PBEsol ΔSCF on r²SCAN+rVV10 geometries run on clean (111) surface of rhodium, Cl atom (bonded to Mo, and to Rh of the surface; one of 2 alike) of intact adsorbed MoOCl4, adsorbed at a surface density of 1.01 × 10¹⁴ per cm² (remark: not checked against measurements; at best metastable, as a reacted form is lower) finished: core-level Cl 2p3/2 binding-energy shift (relative to Cl bonded to Mo in gaseous MoOCl4, after adding the adsorbate-free surface's work function) = -2.13 eV